Simulation summary

compound	space group	case	functional	remark	result
trigonal tin sesquiselenide	#164	2D sheet, N = 2 layers	r2SCAN+D3(BJ)	-	electronic density of states near the Fermi level (within about 0.2 eV) 0.356 states/eV per atom
tetragonal TaPtZn2(110) slab	#99	thickness t = 4.0 Å	PBEsol	doubtful	electronic density of states near the Fermi level (within about 0.2 eV) 0.706 states/eV per atom
tetragonal Pt3Pd2(110) slab	#139	thickness t = 3.9 Å	r2SCAN	-	electronic density of states near the Fermi level (within about 0.2 eV) 1.752 states/eV per atom
ScZrIn	I4mm	(100) surface, 6.6 Å film	HSE06	-	electronic density of states near the Fermi level (within about 0.2 eV) 0.922 states/eV per atom
Au4Ag3In2	C2/m	(001) surface, 8.4 Å film	PBEsol+D3	-	electronic density of states near the Fermi level (within about 0.2 eV) 0.366 states/eV per atom
orthorhombic YNi2Zn(001) slab	#51	thickness t = 19.6 Å	PBEsol	-	electronic density of states near the Fermi level (within about 0.2 eV) 0.655 states/eV per atom
orthorhombic cobalt monosilicide	#62	-	r2SCAN+rVV10	-	electronic density of states near the Fermi level (within about 0.2 eV) 0.249 states/eV per atom; spin polarization near the Fermi level -0.11 %; max. atomic spin moment m_s 0.546 μB
tetragonal Fe3PtNi2(110) slab	#123	thickness t = 3.6 Å	HSEsol	-	electronic density of states near the Fermi level (within about 0.2 eV) 0.286 states/eV per atom; max. atomic spin moment m_s 3.487 μB
MgSc3Ru2	P4/mmm	-	LDA	doubtful	electronic density of states near the Fermi level (within about 0.2 eV) 0.641 states/eV per atom
tetragonal Rh2Pt3	#139	-	r2SCAN	-	electronic density of states near the Fermi level (within about 0.2 eV) 1.725 states/eV per atom
tetragonal Zr4PtGa(101) slab	#124	thickness t = 8.4 Å	HSE06	-	electronic density of states near the Fermi level (within about 0.2 eV) 0.653 states/eV per atom
monoclinic V2Au	#12	-	PBEsol	-	electronic density of states near the Fermi level (within about 0.2 eV) 1.002 states/eV per atom
tetragonal LaZn3Si(100) slab	#107	thickness t = 8.3 Å	vdW-DF2	-	electronic density of states near the Fermi level (within about 0.2 eV) 0.620 states/eV per atom
orthorhombic SrMg2Au(110) slab	#63	thickness t = 16.4 Å	PBEsol	doubtful	electronic density of states near the Fermi level (within about 0.2 eV) 0.659 states/eV per atom
tetragonal SrPdSi3(100) slab	#107	thickness t = 4.3 Å	optPBE-vdW	-	electronic density of states near the Fermi level (within about 0.2 eV) 0.539 states/eV per atom
tetragonal Ag9Cu(110) slab	#123	thickness t = 4.1 Å	PBEsol	doubtful	electronic density of states near the Fermi level (within about 0.2 eV) 0.246 states/eV per atom
orthorhombic NbNiGe(010) slab	#62	thickness t = 7.5 Å	r2SCAN+rVV10	-	electronic density of states near the Fermi level (within about 0.2 eV) 0.837 states/eV per atom
Pd3Au	I4/mmm	-	PBEsol	-	electronic density of states near the Fermi level (within about 0.2 eV) 1.617 states/eV per atom; ⟨v_F⟩ 2.411 10⁵ m/s
tetragonal Y5PdTe4(100) slab	#87	thickness t = 9.5 Å	r2SCAN+SOC	doubtful	electronic density of states near the Fermi level (within about 0.2 eV) 0.693 states/eV per atom
tetragonal Ta2MoMn(110) slab	#123	thickness t = 8.8 Å	PBEsol	doubtful	electronic density of states near the Fermi level (within about 0.2 eV) 0.863 states/eV per atom
tetragonal V2In(110) slab	#139	thickness t = 11.2 Å	LDA	-	electronic density of states near the Fermi level (within about 0.2 eV) 1.103 states/eV per atom
cubic MoMn2Al(110) slab	#225	thickness t = 8.2 Å	PBEsol	-	electronic density of states near the Fermi level (within about 0.2 eV) 0.884 states/eV per atom; spin polarization near the Fermi level -11.91 %; max. atomic spin moment m_s 2.163 μB
tetragonal Y3Te2Se	#139	-	LDA	-	electronic density of states near the Fermi level (within about 0.2 eV) 0.518 states/eV per atom
rhombohedral CaSn2	#166	-	r2SCAN	-	electronic density of states near the Fermi level (within about 0.2 eV) 0.176 states/eV per atom; ⟨v_F⟩ 4.404 10⁵ m/s